Calculated properties

Ag1 Cl6 V1 (P42/m) was studied in r2SCAN+rVV10, where its mass per unit volume equals 3.35 g/cm3, its E_hull (compound itself excluded from the hull) equals 25 meV atom⁻¹ and its crystal binding energy relative to isolated atoms equals 3.11 eV per atom.

ordered Ba0.5Ca0.5Te (P4/nmm) was studied in r2SCAN+rVV10, where its volume per atom equals 38.0 Å3/atom.